Computed values

At the GFN1-xTB (tight binding) level, B3N2P (space group Cm) shows a directional harmonic mean hole mass ⟨1/mh*⟩⁻¹ of 0.619 m₀, a polycrystalline shear modulus in the Voigt-Reuss-Hill approximation of 94.01 GPa, an isotropic Young's modulus in the Voigt–Reuss–Hill (VRH) scheme of 239.0 GPa, a ν_VRH of 0.271 and a longitudinal sound velocity vl (polycrystalline) of 10.67 km/s. According to r2SCAN+rVV10, MoSeS (space group C2/m, No. 12) (-2% (100) biaxial strain) has a directional harmonic mean hole mass ⟨1/mh*⟩⁻¹ of 0.961 m₀.